DFT results

Q: What does LAK give for the neutral Pt vacancy in tetragonal MgPt2Al (I4/mmm, no. 139) (32-atom supercell, referenced to the pure elements) (remark: doubtful: it includes the strain energy of another functional's geometry)?
A: The formation energy is 2.01 eV.

Task: estimate the PET-OMat-S (machine-learned potential) result for the (100) surface of MgRh2Zn2 (P4/mbm) (3.4 Å film).
Answer: surface energy 1.22 J/m²

Q: What does N12 give for orthorhombic Ru6Ta5MoNi4 (Fmm2, no. 42) (remark: doubtful: it includes the strain energy of another functional's geometry)?
A: The energy of mixing from Ru3Mo3Ni2 and Ru3Ta3Ni2 in the P4mm structure is -19.29 meV/atom.

Q: What does PET-OMAD-S (machine-learned potential) give for the (11-20) surface plane of trigonal Nb3VN4 (P3m1, no. 156) (4.7 Å thick)?
A: The surface energy is 1.33 J/m².

Task: estimate the r2SCAN meta-GGA result for a Zn-for-Ni substitution in L10 NiPt (P4/mmm, no. 123) (on 1 of 16 sublattice sites).
Answer: lattice constant a 2.716 Å, lattice constant c 3.575 Å, mean distance from the doped site to its 12 nearest neighbours 2.673 Å and change in volume per atom 0.500 %

Task: estimate the DD-RSH-CAM result for CsCuC2 (P42/mmc).
Answer: calculated widest gap near the Fermi level 4.331 eV and calculated gap between filled and empty levels 4.331 eV

Task: estimate the GGA-PBEsol result for the neutral N vacancy (next to 1 Si) in rhombohedral HfGe4SiN8 (R3m, no. 160) (28-atom simulation cell).
Answer: calculated widest gap near the Fermi level 0.236 eV and calculated gap between filled and empty levels 0.000 eV

Q: What does PET-OMat-S (machine-learned potential) give for monoclinic KMgAgSe2 (P2/c, no. 13)?
A: The bulk modulus is 16 GPa.

Task: estimate the HSE06 hybrid DFT result for the (110) surface of GaAl4N5 (I4/m) (13.7 Å film).
Answer: electron affinity 2.17 eV

Q: What does r2SCAN+rVV10 give for the neutral O vacancy (site 3 of 4) in monoclinic ordered Cd0.25Zn0.75O (P21, no. 4) (32-atom supercell, referenced to the pure elements)?
A: The formation energy is 3.12 eV.

Task: estimate the PET-MAD-S 1.6 (machine-learned potential) result for the (1 1 0) surface plane of cubic MgZrRhIn (F-43m, no. 216) (4.6 Å thick).
Answer: surface energy 1.15 J/m²

Task: estimate the HSE06 hybrid DFT result for PbCdSn2Te4 (C2/m) (remark: doubtful: the gap is so narrow that the bands may be inverted).
Answer: electron effective mass 0.15 electron masses